compound & system & functional & remark & charge state of lowest formation energy over the whole Si band gap [e] \\
\hline
a Si dangling bond (backed by three Si) with added Cl near the interface of HfSiO4 on Si(001) & 0.6 Å into the Si from interface 2, the lower (001) face of Si against HfSiO4 & hybrid DFT (HSE06) & one site in one model; shallow levels aren't counted; a lower structure may be missing & 0.00 \\
O vacancy near the interface of Hf$_{0.5}$Zr$_{0.5}$O$_{2}$/SiO$_{2}$ on the (001) surface of Si & 2.2 Å deep in a-SiO$_{2}$ on the lower Si(001) face, interface 4, 2 Si neighbours & hybrid DFT (HSE06) & one site in one model; shallow levels aren't counted & 0.00 \\